r2SCAN-D4//ωB97X-D3(BJ) run on gas-phase dissociative electron attachment e⁻ + BMe2(OiPr) → BMe2⁻ + OiPr (remark: not checked against measurements) finished: thermochemical threshold energy at 0 K = 5.69 eV
B2GP-PLYP-D3(BJ)//ωB97X-D3(BJ) run on dissociative (e,2e) reaction of gas-phase CF3Cl leading to neutral CF3 and the Cl⁺ ion (remark: this method's mean absolute error is over its lab check's limit) finished: thermochemical threshold energy at 0 K = 16.44 eV
PBE0-D3(BJ)//ωB97X-D3(BJ) run on reaction SbH2(SH)(g) + e⁻ → SbH2⁺(g) + SH⁻(g) + e⁻ (remark: not checked against measurements) finished: thermochemical threshold energy at 0 K = 9.07 eV
B2GP-PLYP-D3(BJ)//ωB97X-D3(BJ) run on dissociative (e,2e) reaction of gas-phase AsH(NH2) leading to neutral As(NH2) and the H⁺ ion (remark: not checked against measurements; a ground state's spin is unsure) finished: thermochemical threshold energy at 0 K = 16.39 eV
PBE0-D3(BJ)//ωB97X-D3(BJ) run on the gas-phase ion-pair formation e⁻ + SiHCl3 → SiHCl2⁺ + Cl⁻ + e⁻ (remark: not checked against measurements) finished: thermochemical threshold energy at 0 K = 8.99 eV
ωB97M-V//ωB97X-D3(BJ) run on dipolar dissociation (DD) channel e⁻ + InHF → F⁻ + [InH]⁺ + e⁻ (gas phase) (remark: not checked against measurements) finished: thermochemical threshold energy at 0 K = 8.27 eV
r2SCAN-D4//ωB97X-D3(BJ) run on gas-phase dissociative electron attachment e⁻ + CrO2H(OiPr) → Cr(O)H(OiPr) + O⁻ (remark: not checked against measurements; the double hybrid and the other functionals disagree) finished: thermochemical threshold energy at 0 K = 3.90 eV
r2SCAN-D4//ωB97X-D3(BJ) run on gas-phase dissociative electron attachment e⁻ + PtMe3(OH) → PtMe3 + OH⁻ (remark: not checked against measurements) finished: thermochemical threshold energy at 0 K = 1.46 eV
B2GP-PLYP-D3(BJ)//ωB97X-D3(BJ) run on gas-phase ion-pair formation e⁻ + CH3C≡CH → CH3CC⁺ (rearranged) + H⁻ + e⁻, parent molecule: propyne (remark: not checked against measurements) finished: thermochemical threshold energy at 0 K = 13.84 eV
B2GP-PLYP-D3(BJ)//ωB97X-D3(BJ) run on gas-phase dipolar dissociation e⁻ + Mn(OH) → Mn⁺ + OH⁻ + e⁻ (remark: not checked against measurements) finished: thermochemical threshold energy at 0 K = 8.83 eV
PBE0-D3(BJ)//ωB97X-D3(BJ) run on gas-phase dissociative electron attachment e⁻ + PhSH → C6H5S⁻ (SMILES [S]c1ccccc1) + H, parent molecule: benzenethiol (remark: not checked against measurements) finished: thermochemical threshold energy at 0 K = 1.03 eV
ωB97M-V//ωB97X-D3(BJ) run on the gas-phase dissociative ionization e⁻ + IF2 → IF + F⁺ + 2 e⁻ (remark: not checked against measurements) finished: thermochemical threshold energy at 0 K = 19.48 eV
B2GP-PLYP-D3(BJ)//ωB97X-D3(BJ) run on SiH3⁻ + I dissociation channel of electron attachment to an isolated SiH3I molecule (remark: not checked against measurements) finished: thermochemical threshold energy at 0 K = 1.86 eV
r2SCAN-D4//ωB97X-D3(BJ) run on gas-phase ion-pair formation e⁻ + dmamp → CH2NMe2⁻ + Me2CO⁺ + e⁻, parent molecule: 1-dimethylamino-2-methyl-2-propoxyl radical (remark: not checked against measurements) finished: thermochemical threshold energy at 0 K = 9.60 eV
PBE0-D3(BJ)//ωB97X-D3(BJ) run on gas-phase ion-pair formation e⁻ + MoO2Cl(NEt2) → MoO2Cl⁻ + NEt2⁺ (rearranged) + e⁻ (remark: not checked against measurements; a ground state's spin is unsure) finished: thermochemical threshold energy at 0 K = 6.31 eV
CCSD(T)//ωB97X-D3(BJ) run on dissociative (e,2e) reaction of gas-phase PO(OH) leading to neutral P(OH) and the O⁺ ion (remark: not checked against measurements) finished: thermochemical threshold energy at 0 K = 20.58 eV
PBE0-D3(BJ)//ωB97X-D3(BJ) run on the gas-phase dissociative electron attachment e⁻ + InFCl2 → InFCl + Cl⁻ (remark: not checked against measurements) finished: thermochemical threshold energy at 0 K = 0.04 eV
r2SCAN-D4//ωB97X-D3(BJ) run on gas-phase dissociative electron attachment e⁻ + B(O)Me → BMe + O⁻ (remark: not checked against measurements) finished: thermochemical threshold energy at 0 K = 7.96 eV
CCSD(T)//ωB97X-D3(BJ) run on gas-phase DI channel e⁻ + SFBr → 2e⁻ + SBr⁺ + F (remark: not checked against measurements) finished: thermochemical threshold energy at 0 K = 12.77 eV
CCSD(T)//ωB97X-D3(BJ) run on CHFCN⁻ + H dissociation channel of electron attachment to an isolated CH2FCN molecule, parent molecule: fluoroacetonitrile (remark: not checked against measurements) finished: thermochemical threshold energy at 0 K = 2.39 eV
r2SCAN-D4//ωB97X-D3(BJ) run on AuF⁻ + F dissociation channel of electron attachment to an isolated AuF2 molecule (remark: not checked against measurements; includes a large, rough spin-orbit shift) finished: thermochemical threshold energy at 0 K = 1.26 eV
CCSD(T)//ωB97X-D3(BJ) run on gas-phase dissociative ionization e⁻ + MoO(OEt) → Mo(OEt) + O⁺ + 2 e⁻ (remark: not checked against measurements; a large triples correction) finished: thermochemical threshold energy at 0 K = 20.40 eV
PBE0-D3(BJ)//ωB97X-D3(BJ) run on the gas-phase dissociative ionization e⁻ + MoS3 → MoS2 + S⁺ + 2 e⁻ (remark: not checked against measurements) finished: thermochemical threshold energy at 0 K = 14.54 eV
B2GP-PLYP-D3(BJ)//ωB97X-D3(BJ) run on CF3⁺ + CHF2CF2 + 2e⁻ fragmentation channel of gas-phase CF3CF2CHF2 under electron impact, parent molecule: 1,1,1,2,2,3,3-heptafluoropropane (remark: this method's mean absolute error is over its lab check's limit) finished: thermochemical threshold energy at 0 K = 12.93 eV